| crystal | space group | case | functional | formation energy [eV] |
|---|---|---|---|---|
| RaSnF6 | R-3, no. 148 | He(i)^× center, 24-atom cell, μ_i = μ_i(pure element) | PET-MAD-S 1.6 (machine-learned potential) | 0.99 |